compound; case; functional; remark; result
near-interface H interstitial at coherently strained Al0.25Ga0.75N on GaN(0001); 2.5 Å into the Al0.25Ga0.75N from interface 1, the Ga face, (0001), of GaN against Al0.25Ga0.75N, bonded to 1 Ga + 1 N at charge +1, bonded to 1 Al + 2 Ga at charge -1; r²SCAN; "one site in one model; its depth differs with its charge; the same calculation in HSE06 missed its lab check"; (+1/-1) charge transition level above the VBM of GaN 2.19 eV
vacant O site near the boundary between SiO2 and GaN(1-100); 2-coordinated site (all Si) in amorphous SiO2, 3.5 Å away from interface 2; HISS; "one site in one model; a metastable level in HSE06; the same calculation in HSE06 missed its lab check"; "(+2/+1) charge transition level above the VBM of GaN 3.01 eV; (+1/0) charge transition level above the VBM of GaN 2.13 eV"
Ga vacancy near the interface of Al2O3 on GaN(0001); depth 6.1 Å in GaN, interface 1 = Ga-polar (0001) GaN meeting Al2O3, 4 N nearest neighbours; HISS; "one site in one model; the defect moves or rebonds away from this site; not converged with the cell's size; the same calculation in HSE06 missed its lab check"; "(+4/+3) charge transition level above the VBM of GaN 0.63 eV; (+3/+2) charge transition level above the VBM of GaN 1.18 eV; (+2/0) charge transition level above the VBM of GaN 1.33 eV"
interstitial hydrogen near the interfaces of Si3N4 with the two polar faces of GaN; 2.5 Å deep in a-Si3N4 from interface 2 with the (000-1) N face of GaN, coordination 1 N (q = +1), 1 Si (q = -1); HSE; "one site in one model; one charge is only metastable; the H stays a proton, with its electrons on the stack's own atoms; this method missed its lab check"; "(+1/0) charge transition level above the VBM of GaN 4.11 eV; depth of the (+1/0) level below the GaN conduction band minimum -0.90 eV; E_t − E_v (+1/0), a-Si3N4 3.76 eV; E_CBM(a-Si3N4) − ε(+1/0) 0.69 eV"
N dangling bond (backed by three Ga) with O in place of the N near the interface of Al2SiO5 on GaN(0001); 1.2 Å deep in GaN, interface 2, N-face (000-1) GaN/Al2SiO5; TASK; "one site in one model; one charge is only metastable; the same calculation in HSE06 missed its lab check"; (+2/+1) charge transition level above the VBM of GaN -0.59 eV